Relaxed structures from a DFT study of interstitial O near the interface of amorphous HfO2 on monolayer MoS2

They can include metastable forms and reference structures, such as a clean host or a free molecule. Learned potentials proposed many of the starting structures, and made any amorphous part.

A periodic cell (H8Hf46Mo16O97S32), relaxed in HSE06+D3(BJ):
199
Lattice="12.6898 0 0 0 10.9897 0 0 0 19.6023" pbc="T T T"
S 4.218 1.583 1.537
S 5.813 4.317 1.541
S 1.067 7.058 1.523
S 4.229 7.072 1.535
S 7.416 7.064 1.537
S 10.591 7.05 1.539
S 2.656 9.832 1.525
S 5.814 9.824 1.544
S 12.172 9.836 1.52
S 1.056 1.573 1.562
S 7.413 1.585 1.586
S 10.595 1.597 1.601
S 2.638 4.304 1.559
S 9.028 4.316 1.578
S 12.168 4.302 1.572
S 8.991 9.847 1.552
Mo 1.071 8.896 3.048
Mo 12.178 0.649 3.105
Mo 2.647 0.664 3.087
Mo 5.788 0.653 3.085
Mo 9.008 0.659 3.117
Mo 1.065 3.396 3.112
Mo 4.237 3.403 3.086
Mo 7.405 3.448 3.091
Mo 10.593 3.416 3.143
Mo 2.655 6.151 3.07
Mo 5.816 6.155 3.068
Mo 9 6.156 3.088
Mo 12.182 6.152 3.082
Mo 4.236 8.902 3.069
Mo 7.396 8.899 3.063
Mo 10.593 8.894 3.051
S 1.07 1.555 4.637
S 4.225 1.574 4.631
S 7.365 1.608 4.561
S 2.667 4.328 4.626
S 5.81 4.346 4.62
S 1.087 7.074 4.602
S 4.237 7.074 4.604
S 7.398 7.08 4.606
S 10.588 7.078 4.604
S 2.645 9.806 4.605
S 5.815 9.806 4.62
S 8.99 9.774 4.576
S 12.184 9.775 4.583
S 10.587 1.556 4.669
S 8.986 4.347 4.654
S 12.191 4.346 4.653
O 7.332 1.662 6.044
H 8.963 10.125 6.698
H 11.305 7.381 7
O 2.53 1.95 7.207
H 9.178 3.313 7.18
O 12.138 2.527 7.317
O 12.02 10.637 7.28
H 6.368 5.364 7.442
O 12.194 7.464 7.354
O 9.308 10.687 7.391
O 6.798 6.227 7.537
Hf 10.813 1.145 7.583
O 1.661 4.708 7.614
O 3.696 6.564 7.635
O 5.374 3.826 7.786
O 4.361 9.734 7.813
O 9.151 2.764 7.974
O 1.965 9.71 7.966
Hf 3.142 0.45 8.318
O 5.201 1.02 8.275
Hf 1.108 2.799 8.329
Hf 3.656 4.681 8.291
O 11.076 4.968 8.332
Hf 0.024 9.232 8.409
O 7.628 8.926 8.469
Hf 6.644 2.503 8.577
Hf 0.164 5.768 8.565
Hf 3.307 8.168 8.629
Hf 6.032 10.154 8.838
O 1.348 7.462 9.06
O 7.56 0.598 9.231
Hf 7.271 6.994 9.241
O 1.111 1.067 9.305
O 9.162 6.361 9.438
O 10.775 8.766 9.411
Hf 9.175 9.987 9.411
O 10.556 0.629 9.468
O 7.565 4.285 9.523
O 3.024 3.151 9.578
Hf 9.686 4.334 9.591
O 5.364 8.024 9.559
O 0.621 4.2 9.877
O 3.769 5.482 10.174
O 3.219 0.108 10.323
O 0.502 9.652 10.359
O 6.037 2.466 10.477
O 12.272 6.484 10.453
O 11.181 3.122 10.581
O 3.126 8.225 10.749
O 8.516 8.472 10.849
O 5.846 10.503 10.768
Hf 10.286 7.277 10.938
O 8.629 2.579 11.043
O 6.554 6.136 11.043
Hf 1.232 0.461 11.192
Hf 0.942 7.888 11.176
Hf 10.375 1.504 11.332
Hf 4.691 6.915 11.283
O 8.941 10.866 11.313
Hf 7.168 0.999 11.4
O 10.338 5.274 11.377
Hf 3.029 3.921 11.457
Hf 6.924 4.076 11.52
Hf 12.274 4.604 11.625
Hf 4.101 10.131 11.855
O 1.585 5.336 11.967
O 1.868 2.236 12.096
O 11.712 8.197 12.125
O 12.119 0.706 12.209
O 4.971 4.163 12.281
O 5.289 8.532 12.48
O 2.138 10.173 12.483
Hf 8.345 9.244 12.756
O 4.608 0.57 13.041
O 6.936 2.361 13.028
O 8.253 4.624 13.031
O 9.357 7.34 12.989
O 1.6 7.812 13.023
O 3.847 6.464 13.126
O 7.194 10.808 13.156
O 9.89 1.631 13.312
O 12.393 3.526 13.366
O 10.033 9.772 13.529
O 2.871 3.958 13.681
O 12.283 6.1 13.663
Hf 1.867 6.005 13.979
Hf 11.265 0.295 14.14
Hf 1.403 2.536 14.135
Hf 11.14 7.889 14.051
O 6.112 5.902 14.197
Hf 8.623 2.969 14.268
Hf 5.098 7.679 14.32
Hf 5.982 0.845 14.419
Hf 4.729 4.416 14.43
Hf 8.146 6.234 14.396
O 7.267 8.261 14.382
Hf 1.685 9.386 14.376
O 12.342 9.53 14.53
O 1.784 0.473 14.663
O 3.643 9.041 14.824
O 4.885 2.456 15.134
O 10.094 6.137 15.137
Hf 11.659 4.73 15.173
O 12.533 1.698 15.342
O 1.027 4.495 15.316
O 10.275 3.225 15.448
O 1.439 7.472 15.367
O 7.616 1.734 15.52
O 7.914 4.49 15.515
O 3.528 5.775 15.463
O 5.795 10.261 15.652
O 10.277 0.479 15.818
O 10.06 8.661 15.893
O 2.354 2.527 16.099
O 5.323 7.757 16.347
O 12.088 6.457 16.447
O 7.939 6.91 16.493
O 5.38 4.463 16.598
Hf 7.139 8.864 16.551
O 1.739 9.614 16.631
Hf 1.375 0.658 16.705
Hf 3.975 9.449 16.832
Hf 11.32 2.026 17.026
Hf 4.327 2.39 17.091
Hf 10.289 7.068 17.12
O 11.93 4.009 17.152
Hf 0.931 7.658 17.243
O 8.172 10.45 17.181
O 3.431 0.469 17.292
Hf 1.319 3.917 17.282
Hf 7.29 5.027 17.325
O 12.17 0.072 17.413
Hf 3.893 5.921 17.438
Hf 10.369 10.128 17.361
Hf 7.843 1.494 17.483
O 3.151 7.852 17.791
O 5.9 1.506 17.909
O 1.736 5.85 17.854
O 11.758 8.403 17.93
O 0.647 2.151 18.003
O 3.346 3.926 18.042
O 7.899 3.381 18.126
O 5.734 9.389 18.126
O 9.833 1.223 18.186
O 9.266 5.604 18.219
O 9.172 8.475 18.327
O 5.745 6.054 18.523
H 5.921 10.262 18.491
H 9.641 4.804 18.591
H 5.914 6.869 19.001
H 9.131 8.294 19.266

A periodic cell (H16Hf92Mo32O193S64), relaxed in HSE06+D3(BJ):
397
Lattice="12.6898 10.9897 0 -12.6898 10.9897 0 0 0 19.6023" pbc="T T T"
S -5.168 6.944 1.549
S -1.991 6.931 1.544
S 1.179 6.935 1.539
S 7.519 6.934 1.533
S -9.914 9.697 1.543
S -0.407 9.703 1.543
S 2.765 9.701 1.543
S 9.109 9.712 1.547
S 7.519 12.438 1.544
S -6.772 15.178 1.545
S 5.932 15.173 1.549
S -1.986 17.911 1.526
S 1.185 17.916 1.534
S -0.392 20.688 1.517
S 1.173 1.443 1.56
S -3.567 4.182 1.566
S -0.404 4.181 1.561
S 2.751 4.181 1.571
S 4.33 6.949 1.555
S -6.759 9.679 1.567
S -3.584 9.71 1.578
S 5.925 9.699 1.557
S -8.367 12.44 1.55
S -5.17 12.432 1.596
S -1.985 12.442 1.607
S 1.171 12.428 1.573
S 4.337 12.435 1.554
S 10.705 12.447 1.579
S -3.556 15.17 1.567
S -0.404 15.16 1.569
S 2.753 15.163 1.573
S 4.336 17.931 1.562
Mo -1.977 19.753 3.044
Mo -0.403 0.515 3.093
Mo -1.987 3.285 3.116
Mo 1.172 3.267 3.112
Mo -6.756 6.021 3.08
Mo -3.585 6.023 3.083
Mo -0.401 6.022 3.084
Mo 2.761 6.023 3.088
Mo 5.927 6.026 3.073
Mo -8.342 8.768 3.095
Mo -5.173 8.769 3.094
Mo -1.99 8.765 3.076
Mo 1.182 8.766 3.071
Mo 4.346 8.777 3.087
Mo 7.512 8.767 3.064
Mo -9.938 11.522 3.099
Mo -6.8 11.505 3.095
Mo -3.572 11.509 3.134
Mo -0.401 11.509 3.119
Mo 2.76 11.519 3.103
Mo 5.932 11.522 3.088
Mo 9.1 11.527 3.088
Mo -8.345 14.264 3.097
Mo -5.177 14.304 3.091
Mo -1.987 14.275 3.132
Mo 1.178 14.255 3.12
Mo 4.352 14.261 3.095
Mo 7.521 14.266 3.084
Mo -3.581 17.015 3.074
Mo -0.4 17.01 3.078
Mo 2.764 17.005 3.089
Mo 1.184 19.753 3.061
S 1.161 1.425 4.636
S -3.591 4.201 4.634
S -0.401 4.211 4.642
S 2.771 4.196 4.638
S -5.172 6.937 4.621
S -2 6.934 4.608
S 1.187 6.941 4.62
S 4.353 6.944 4.618
S 7.518 6.949 4.603
S -3.577 9.645 4.626
S -9.938 9.675 4.622
S -6.762 9.677 4.644
S -0.394 9.651 4.608
S 2.76 9.677 4.625
S 5.941 9.683 4.624
S 9.114 9.655 4.565
S -8.362 12.434 4.643
S 1.179 12.417 4.649
S 4.354 12.431 4.635
S 7.511 12.438 4.628
S 10.684 12.42 4.635
S -5.225 12.457 4.558
S -6.765 15.206 4.625
S -3.59 15.209 4.643
S -0.395 15.208 4.647
S 2.78 15.181 4.641
S 5.94 15.186 4.62
S -1.997 17.937 4.593
S 1.187 17.93 4.614
S 4.353 17.921 4.623
S -0.396 20.642 4.586
S -1.994 12.431 4.669
O -5.285 12.49 6.051
H 9.017 10.123 6.679
H -1.43 7.446 6.972
H -4.262 11.122 6.964
H -1.413 18.413 6.963
H -3.669 3.401 7.141
O -10.223 13.017 7.206
O 2.51 13.005 7.209
H -3.516 14.367 7.171
O -0.634 2.573 7.323
O -0.549 7.514 7.349
O -0.734 10.671 7.274
O 11.893 10.67 7.259
O -3.427 10.802 7.322
O -0.564 13.597 7.313
O -0.537 18.509 7.346
O 9.154 10.788 7.357
H -6.393 16.421 7.437
O 6.728 6.293 7.541
Hf 10.72 12.187 7.549
H 6.322 16.414 7.473
O 1.587 4.765 7.607
O -5.962 6.298 7.577
O 3.633 6.62 7.633
Hf -1.876 12.203 7.589
O 1.631 15.767 7.617
O 3.649 17.628 7.647
O -8.397 9.805 7.81
O 4.314 9.793 7.817
O -7.382 14.877 7.777
O 5.344 14.875 7.8
O 8.957 13.797 7.902
O -10.797 9.784 7.95
O 1.915 9.769 7.961
O -3.558 13.816 7.964
Hf 1.032 2.858 8.325
Hf 3.585 4.735 8.281
O -1.685 5.005 8.332
Hf -9.615 11.511 8.311
Hf 3.101 11.494 8.311
O -7.557 12.081 8.278
O 5.176 12.074 8.257
Hf 1.091 13.857 8.332
Hf 3.623 15.742 8.293
O -1.662 16.025 8.332
Hf -0.023 9.277 8.406
Hf -0.042 20.282 8.395
O -5.132 9.011 8.469
O 7.567 8.986 8.477
Hf 0.093 5.823 8.557
Hf -9.448 8.241 8.629
Hf 3.255 8.225 8.628
Hf -6.118 13.564 8.59
Hf 0.119 16.817 8.563
Hf 6.593 13.576 8.666
Hf -6.731 10.221 8.843
Hf 5.981 10.218 8.846
O 1.292 7.513 9.053
O 1.289 18.522 9.055
Hf 7.211 7.055 9.242
O -5.185 11.656 9.188
O 1.049 1.123 9.295
Hf -5.474 7.088 9.263
O 7.502 11.661 9.255
O 1.074 12.114 9.296
O -3.588 6.42 9.436
O -1.975 8.829 9.391
Hf -3.562 10.063 9.368
Hf 9.108 10.056 9.407
O 10.468 11.7 9.444
O -3.588 17.409 9.434
O -1.982 19.825 9.397
O -2.144 11.663 9.472
O -5.183 15.33 9.517
O 2.957 3.209 9.576
Hf -3.072 4.4 9.605
O -7.389 8.109 9.571
O 5.304 8.083 9.564
O 2.987 14.208 9.579
O 7.499 15.344 9.569
Hf -3.055 15.383 9.583
O 0.552 4.255 9.874
O 0.574 15.25 9.876
O 3.712 5.537 10.167
O 3.726 16.533 10.18
O -9.53 11.157 10.315
O 3.181 11.152 10.317
O 0.435 20.707 10.346
O -0.481 6.542 10.442
O 0.455 9.704 10.355
O -0.469 17.537 10.448
O -6.713 13.516 10.481
O 5.959 13.52 10.532
O -1.579 3.187 10.585
O -1.561 14.174 10.576
O 3.067 8.277 10.748
O 3.062 19.278 10.748
O -4.229 8.536 10.832
O 8.462 8.534 10.848
O -6.897 10.585 10.771
O 5.803 10.559 10.78
Hf -2.461 7.346 10.927
Hf -2.461 18.327 10.929
O 6.498 6.194 11.042
O -4.112 13.623 11.027
O 8.561 13.62 11.042
O -6.191 6.219 11.064
Hf 0.888 7.936 11.172
Hf -11.516 11.511 11.185
Hf 1.186 11.507 11.185
Hf 0.881 18.948 11.171
Hf -8.061 6.985 11.289
Hf 4.631 6.969 11.283
O -3.804 10.924 11.28
O 8.885 10.922 11.316
Hf -2.359 12.55 11.32
Hf 10.313 12.551 11.327
O -2.415 5.34 11.371
Hf 7.111 12.046 11.435
Hf -5.563 12.054 11.398
O -2.404 16.326 11.37
Hf 2.97 3.982 11.451
Hf 2.981 14.971 11.462
Hf -5.821 15.129 11.519
Hf -0.477 4.666 11.625
Hf 6.865 15.142 11.56
Hf -0.468 15.657 11.622
Hf -8.646 10.198 11.852
Hf 4.055 10.19 11.86
O 1.525 5.401 11.958
O 1.536 16.38 11.968
O 1.81 2.294 12.091
O -1.033 8.255 12.114
O 1.825 13.281 12.093
O -1.038 19.249 12.118
O -0.631 0.763 12.197
O -0.615 11.757 12.203
O -7.776 15.213 12.274
O 4.916 15.226 12.298
O -7.458 8.606 12.482
O 5.235 8.587 12.481
O -10.615 10.229 12.474
O 2.093 10.239 12.484
Hf -4.4 9.303 12.744
Hf 8.29 9.297 12.759
O -4.479 4.685 13.042
O -3.39 7.401 12.982
O 1.544 7.875 13.021
O -8.148 11.615 13.049
O 4.581 11.617 13.039
O -5.808 13.409 13.019
O -4.488 15.666 13.021
O -3.389 18.385 12.984
O 1.536 18.86 13.021
O 3.788 6.523 13.125
O -5.542 10.873 13.147
O 6.885 13.418 13.052
O 3.791 17.529 13.133
O 7.159 10.872 13.184
O -2.855 12.672 13.297
O 9.835 12.683 13.308
O -0.352 3.585 13.362
O -0.348 14.571 13.358
O -2.711 9.834 13.512
O 9.981 9.829 13.522
O 2.813 4.018 13.675
O -0.464 6.158 13.657
O 2.819 15.006 13.685
O -0.464 17.144 13.651
Hf 1.813 6.066 13.976
Hf -1.606 7.95 14.043
Hf 1.813 17.054 13.978
Hf -1.607 18.933 14.047
Hf 1.347 2.594 14.132
Hf -1.476 11.346 14.131
Hf 11.211 11.343 14.133
Hf 1.352 13.583 14.133
O -6.634 5.966 14.201
O 6.055 5.956 14.185
Hf 5.048 7.736 14.325
Hf -7.641 7.75 14.323
Hf -4.12 14.011 14.261
Hf 8.571 14.017 14.286
Hf 4.671 4.473 14.426
Hf -4.599 6.299 14.402
O -5.475 8.324 14.379
O 7.212 8.314 14.383
Hf 1.634 9.446 14.376
Hf -6.761 11.887 14.416
Hf 5.934 11.89 14.444
Hf 4.673 15.467 14.447
Hf -4.601 17.275 14.388
Hf 1.627 20.432 14.372
O -0.401 9.59 14.518
O -0.407 20.575 14.531
O -10.967 11.518 14.656
O 1.735 11.522 14.664
O -9.109 9.096 14.828
O 3.591 9.097 14.826
O -2.648 6.196 15.133
O -7.86 13.499 15.126
O 4.827 13.5 15.142
O -2.654 17.175 15.126
Hf -1.083 4.789 15.173
Hf -1.087 15.773 15.162
O -0.214 1.757 15.338
O 0.974 4.554 15.313
O -0.21 12.746 15.336
O 0.97 15.544 15.312
O 1.381 7.531 15.363
O -2.469 14.268 15.436
O 1.38 18.52 15.366
O -2.466 3.284 15.453
O -4.832 4.552 15.519
O 3.474 5.836 15.459
O -5.128 12.778 15.513
O 7.56 12.79 15.541
O -4.835 15.526 15.502
O 3.465 16.82 15.469
O -6.95 10.308 15.637
O 5.74 10.312 15.664
O -2.465 11.526 15.807
O 10.222 11.526 15.808
O -2.675 8.715 15.879
O 9.984 8.712 15.877
O 2.297 2.582 16.092
O 2.295 13.576 16.1
O -0.654 6.51 16.449
O -7.426 7.815 16.353
O 5.276 7.811 16.351
O -0.667 17.513 16.431
O 7.882 6.945 16.474
O -4.806 6.969 16.487
Hf -5.609 8.922 16.559
Hf 7.1 8.909 16.569
O -11.016 9.669 16.631
O 1.685 9.671 16.629
O -7.368 15.506 16.586
O 5.322 15.514 16.599
Hf -11.377 11.703 16.701
Hf 1.32 11.706 16.705
Hf -8.778 9.504 16.835
Hf 3.928 9.507 16.834
Hf -1.426 2.083 17.027
Hf -1.425 13.073 17.021
Hf -2.455 7.125 17.116
Hf -8.42 13.433 17.082
Hf 4.265 13.441 17.098
O -0.82 15.06 17.143
Hf -2.475 18.106 17.108
O -0.811 4.065 17.151
Hf 0.878 7.715 17.24
O -4.572 10.511 17.164
O 8.112 10.525 17.166
Hf 0.859 18.707 17.237
Hf 1.265 3.972 17.28
Hf -5.454 5.089 17.331
Hf -2.376 10.185 17.348
Hf 10.298 10.186 17.345
O -9.319 11.515 17.285
O 3.374 11.517 17.293
Hf 1.258 14.967 17.279
Hf -5.455 16.062 17.316
Hf 3.839 5.976 17.435
O -0.575 11.119 17.405
O 12.106 11.116 17.406
Hf 3.831 16.972 17.442
Hf -4.901 12.539 17.477
Hf 7.78 12.549 17.506
O 1.685 5.906 17.846
O 3.099 7.907 17.787
O 1.667 16.903 17.845
O 3.088 18.9 17.795
O -0.992 8.461 17.924
O -6.847 12.545 17.898
O 5.834 12.56 17.92
O -1.027 19.448 17.925
O 0.591 2.203 18
O 3.291 3.98 18.032
O 0.585 13.2 18
O 3.282 14.981 18.04
O 5.684 9.444 18.131
O -7.021 9.477 18.12
O -4.843 14.42 18.122
O 7.844 14.436 18.136
O -3.48 5.666 18.218
O -2.911 12.268 18.177
O 9.776 12.271 18.182
O -3.488 16.646 18.217
O -3.592 8.533 18.299
O 9.037 8.519 18.266
O -6.999 6.097 18.523
O 5.696 6.085 18.517
H 5.87 10.316 18.5
H -6.843 10.362 18.462
H -3.111 4.874 18.615
H -3.115 15.855 18.612
H 5.864 6.874 19.036
H -6.834 6.879 19.054
H -3.657 8.391 19.243
H 8.928 8.391 19.209

A periodic cell (H16Hf92Mo32O193S64, charge -1, net moment 1 μB), relaxed in HSE06+D3(BJ):
397
Lattice="12.6898 10.9897 0 -12.6898 10.9897 0 0 0 19.6023" pbc="T T T"
S -5.186 7.01 1.548
S -2.014 6.968 1.529
S 1.151 6.978 1.526
S 4.303 7.002 1.538
S 7.498 6.98 1.524
S -9.934 9.751 1.544
S -0.416 9.751 1.534
S 2.747 9.758 1.529
S 5.905 9.755 1.544
S 9.091 9.76 1.534
S 4.319 12.493 1.544
S 7.5 12.49 1.536
S -6.809 15.232 1.548
S 5.914 15.228 1.547
S -2.01 17.948 1.528
S 1.161 17.962 1.533
S -0.414 20.733 1.512
S 1.147 1.488 1.559
S -3.59 4.233 1.567
S -0.434 4.221 1.554
S 2.717 4.229 1.561
S -6.776 9.76 1.586
S -3.597 9.816 1.624
S -8.393 12.495 1.562
S -5.249 12.518 1.569
S 1.147 12.483 1.568
S 10.682 12.495 1.575
S -3.585 15.205 1.586
S -0.442 15.196 1.579
S 2.728 15.217 1.572
S 4.321 17.994 1.563
S -2.053 12.466 1.662
Mo 7.49 8.818 3.05
Mo -2.001 19.799 3.037
Mo -0.43 0.561 3.09
Mo -2.012 3.33 3.115
Mo 1.141 3.315 3.106
Mo -6.772 6.077 3.079
Mo -3.606 6.075 3.081
Mo -0.429 6.06 3.075
Mo 2.734 6.073 3.073
Mo 5.895 6.087 3.063
Mo -8.363 8.831 3.099
Mo -5.202 8.825 3.099
Mo -1.961 8.784 3.069
Mo 1.169 8.811 3.057
Mo 4.325 8.832 3.069
Mo -0.39 11.532 3.122
Mo -9.969 11.573 3.102
Mo -6.821 11.596 3.124
Mo 2.744 11.578 3.092
Mo 5.912 11.575 3.078
Mo 9.078 11.573 3.081
Mo -8.387 14.324 3.097
Mo 1.154 14.303 3.121
Mo 4.333 14.315 3.089
Mo 7.499 14.315 3.081
Mo -5.23 14.35 3.104
Mo -3.611 17.063 3.076
Mo -0.423 17.054 3.081
Mo 2.745 17.06 3.085
Mo 1.162 19.801 3.057
Mo -3.738 11.654 3.191
Mo -2.017 14.322 3.155
S 1.13 1.476 4.634
S -3.615 4.25 4.631
S -0.427 4.256 4.639
S 2.733 4.255 4.632
S -5.191 6.993 4.62
S -2.015 6.972 4.611
S 1.165 6.986 4.605
S 4.321 7.004 4.602
S 7.487 7.005 4.595
S -9.964 9.727 4.623
S -3.582 9.704 4.594
S -0.391 9.688 4.602
S 2.745 9.73 4.61
S 5.918 9.735 4.609
S 9.089 9.701 4.554
S 1.169 12.466 4.648
S 4.337 12.484 4.626
S 7.49 12.485 4.621
S 10.658 12.463 4.634
S 2.762 15.234 4.636
S 5.92 15.24 4.615
S -6.814 15.28 4.623
S -2.023 17.985 4.59
S 1.168 17.979 4.611
S 4.335 17.978 4.619
S -0.422 20.686 4.579
S -6.783 9.735 4.653
S -8.409 12.502 4.652
S -2.019 12.458 4.683
S -5.313 12.583 4.678
S -3.625 15.264 4.653
S -0.416 15.253 4.657
O -5.486 12.759 6.16
H -3.656 10.136 6.66
H 9.001 10.132 6.672
H -1.384 7.437 6.916
H -1.384 18.417 6.926
H -3.683 3.403 7.145
O -10.223 13.005 7.214
O 2.515 13.012 7.229
H -3.515 14.357 7.159
O -0.635 2.575 7.33
O -0.711 10.677 7.28
O 11.898 10.673 7.266
O -0.576 13.565 7.338
O -0.524 18.51 7.346
O -0.531 7.512 7.354
O -3.435 10.736 7.377
O 9.157 10.785 7.359
H -6.393 16.418 7.419
O 6.723 6.291 7.529
Hf -1.911 12.186 7.549
Hf 10.721 12.187 7.544
H 6.318 16.397 7.456
O 1.587 4.759 7.613
O -5.951 6.273 7.566
O 3.636 6.616 7.637
O 1.625 15.751 7.621
O 3.648 17.605 7.649
O -8.391 9.786 7.812
O 4.318 9.79 7.823
O -7.387 14.871 7.779
O 5.345 14.863 7.804
O 8.948 13.801 7.908
O -10.791 9.775 7.955
O 1.921 9.762 7.973
O -3.538 13.812 7.957
Hf 1.034 2.85 8.329
Hf 3.586 4.731 8.281
O -1.679 4.997 8.341
Hf -9.605 11.498 8.31
Hf 3.102 11.491 8.319
O -7.551 12.059 8.266
O 5.18 12.07 8.265
Hf 1.077 13.844 8.342
Hf 3.617 15.719 8.293
O -1.654 16.022 8.325
Hf -0.022 9.279 8.411
Hf -0.036 20.281 8.395
O -5.115 8.968 8.475
O 7.57 8.983 8.473
Hf -6.1 13.534 8.506
Hf 0.097 5.819 8.562
Hf -9.44 8.224 8.626
Hf 3.257 8.22 8.632
Hf 0.123 16.813 8.559
Hf 6.597 13.571 8.671
Hf -6.709 10.203 8.819
Hf 5.983 10.212 8.851
O 1.297 7.504 9.065
O 1.295 18.515 9.06
Hf 7.214 7.045 9.228
O -5.181 11.631 9.21
O 1.036 1.117 9.298
Hf -5.473 7.049 9.26
O 7.504 11.657 9.258
O 1.09 12.103 9.307
O -3.577 6.416 9.441
O -1.961 8.82 9.414
Hf -3.563 10.044 9.389
Hf 9.11 10.053 9.405
O -2.185 11.676 9.447
O 10.463 11.703 9.441
O -3.583 17.405 9.426
O -1.979 19.825 9.396
O -5.167 15.316 9.485
O 2.958 3.204 9.577
Hf -3.069 4.396 9.61
O -7.384 8.076 9.562
O 5.311 8.078 9.564
O 2.989 14.199 9.594
Hf -3.05 15.374 9.571
O 7.497 15.356 9.577
O 0.561 4.25 9.883
O 0.577 15.249 9.879
O 3.704 5.537 10.167
O 3.73 16.524 10.181
O 3.195 11.145 10.325
O -9.539 11.161 10.315
O 0.435 20.701 10.347
O -0.481 6.533 10.449
O 0.466 9.697 10.365
O -6.692 13.503 10.435
O -0.468 17.534 10.446
O 5.964 13.518 10.538
O -1.575 3.181 10.588
O -1.554 14.17 10.575
O -6.911 10.562 10.746
O 3.068 19.276 10.746
O 3.076 8.273 10.753
O -4.223 8.526 10.849
O 8.463 8.531 10.845
O 5.814 10.55 10.788
Hf -2.456 7.34 10.939
Hf -2.46 18.322 10.924
O 6.499 6.174 11.02
O -4.105 13.62 11.025
O 8.563 13.621 11.04
O -6.186 6.212 11.081
Hf 0.892 7.926 11.177
Hf -11.518 11.508 11.185
Hf 1.195 11.498 11.194
Hf 0.883 18.944 11.17
Hf -8.057 6.976 11.287
Hf 4.639 6.96 11.279
O -3.796 10.918 11.296
O 8.886 10.919 11.316
Hf -2.36 12.545 11.308
Hf 10.313 12.547 11.328
Hf 2.965 3.982 11.447
O -2.413 5.331 11.38
Hf -5.571 12.04 11.364
Hf 7.113 12.042 11.44
O -2.403 16.322 11.364
Hf 2.984 14.969 11.468
Hf -5.819 15.104 11.482
Hf -0.475 4.66 11.628
Hf 6.87 15.139 11.57
Hf -0.469 15.654 11.62
Hf -8.649 10.189 11.84
Hf 4.064 10.18 11.866
O 1.521 5.407 11.963
O 1.537 16.377 11.969
O 1.803 2.293 12.091
O -1.026 8.247 12.124
O 1.831 13.275 12.1
O -1.037 19.243 12.118
O -0.635 0.757 12.2
O -0.614 11.75 12.194
O -7.778 15.196 12.259
O 4.921 15.22 12.306
O -7.462 8.599 12.48
O 5.245 8.575 12.482
O -10.619 10.219 12.469
O 2.106 10.238 12.494
Hf -4.395 9.302 12.75
Hf 8.288 9.29 12.757
O -3.383 7.397 12.997
O 1.553 7.875 13.026
O -8.158 11.609 13.037
O 4.594 11.611 13.041
O -5.811 13.394 13
O -4.495 15.656 13.004
O -3.388 18.379 12.976
O 1.538 18.854 13.02
O -4.476 4.685 13.054
O 3.791 6.511 13.117
O -5.562 10.857 13.126
O 6.894 13.415 13.056
O 3.793 17.521 13.135
O 7.168 10.87 13.192
O -2.848 12.669 13.291
O 9.834 12.683 13.31
O -0.352 3.586 13.368
O -0.346 14.568 13.356
O -2.708 9.831 13.525
O 9.98 9.822 13.52
O -0.465 17.14 13.648
O 2.809 4.017 13.673
O -0.459 6.161 13.675
O 2.821 15.005 13.689
Hf 1.814 6.065 13.98
Hf 1.813 17.05 13.98
Hf -1.609 18.927 14.044
Hf 1.343 2.592 14.132
Hf -1.602 7.951 14.056
Hf -1.472 11.347 14.129
Hf 11.207 11.337 14.134
Hf 1.355 13.582 14.135
O 6.057 5.948 14.172
O -6.631 5.966 14.21
Hf -4.124 14.001 14.243
Hf -7.643 7.748 14.32
Hf 5.049 7.723 14.326
Hf 8.575 14.018 14.295
Hf 4.673 4.466 14.41
Hf -4.593 6.302 14.416
O -5.475 8.321 14.384
O 7.214 8.305 14.378
Hf 1.64 9.444 14.383
Hf -6.764 11.882 14.397
Hf -4.602 17.261 14.372
Hf 1.623 20.428 14.368
O -0.392 9.594 14.514
Hf 5.94 11.888 14.452
Hf 4.675 15.469 14.454
O -0.412 20.567 14.533
O -10.972 11.513 14.651
O 1.742 11.522 14.668
O -9.115 9.091 14.826
O 3.601 9.093 14.826
O -7.863 13.494 15.11
O 4.831 13.5 15.144
O -2.656 17.17 15.118
Hf -1.081 4.793 15.189
O -2.643 6.2 15.153
Hf -1.09 15.768 15.157
O -0.217 1.751 15.338
O 0.978 4.553 15.32
O -0.207 12.746 15.332
O 0.968 15.542 15.311
O 1.379 7.531 15.368
O -2.471 14.264 15.425
O 1.375 18.516 15.365
O -2.462 3.284 15.459
O -4.827 4.557 15.531
O 3.486 5.843 15.45
O -5.127 12.763 15.498
O 7.562 12.794 15.549
O -4.837 15.514 15.486
O 3.461 16.818 15.473
O -6.956 10.303 15.625
O 5.747 10.313 15.673
O -2.461 11.523 15.805
O 10.219 11.521 15.808
O -2.65 8.712 15.892
O 9.963 8.71 15.877
O 2.294 2.576 16.088
O 2.298 13.578 16.101
O 5.29 7.808 16.346
O -7.438 7.81 16.352
O -0.676 17.515 16.424
O -0.644 6.497 16.477
O 7.885 6.928 16.462
O -4.805 6.983 16.504
Hf -5.626 8.924 16.556
Hf 7.115 8.897 16.57
O -11.024 9.665 16.629
O 1.698 9.671 16.631
O -7.366 15.498 16.571
O 5.323 15.516 16.6
Hf -11.381 11.698 16.697
Hf 1.327 11.706 16.707
Hf -8.787 9.5 16.834
Hf 3.942 9.508 16.834
Hf -1.426 2.077 17.03
Hf -1.425 13.072 17.017
Hf -2.435 7.134 17.143
Hf -8.418 13.426 17.069
Hf 4.267 13.447 17.101
O -0.823 15.06 17.136
Hf -2.487 18.1 17.102
O -0.806 4.055 17.159
O -4.569 10.493 17.161
O 8.11 10.529 17.169
Hf 0.849 18.705 17.235
Hf 1.27 3.966 17.284
Hf -5.45 5.095 17.342
Hf 0.895 7.712 17.251
Hf 10.289 10.183 17.346
O -9.323 11.51 17.276
O 3.382 11.519 17.291
Hf 1.256 14.969 17.279
Hf -5.453 16.049 17.304
Hf 3.848 5.969 17.431
Hf -2.364 10.188 17.358
O -0.566 11.121 17.401
O 12.101 11.11 17.404
Hf 3.829 16.976 17.445
Hf -4.899 12.525 17.467
Hf 7.777 12.551 17.516
O 1.702 5.898 17.847
O 3.111 7.903 17.779
O 1.658 16.905 17.843
O 3.077 18.901 17.794
O -0.957 8.466 17.928
O -6.847 12.539 17.875
O 5.833 12.569 17.924
O -1.045 19.446 17.92
O 0.595 2.194 17.998
O 3.299 3.971 18.023
O 0.585 13.203 17.994
O 3.279 14.987 18.039
O 5.698 9.417 18.132
O -7.032 9.471 18.117
O -4.836 14.407 18.1
O 7.844 14.438 18.141
O -3.475 5.663 18.214
O -2.907 12.258 18.166
O 9.776 12.269 18.182
O -3.494 16.64 18.213
O -3.533 8.548 18.341
O 9.008 8.51 18.254
O -7.004 6.095 18.524
O 5.702 6.067 18.506
H -6.852 10.345 18.486
H 5.891 10.268 18.541
H -3.11 4.881 18.633
H -3.126 15.862 18.637
H -6.839 6.847 19.097
H 5.871 6.831 19.062
H 8.876 8.374 19.193
H -3.569 8.464 19.295
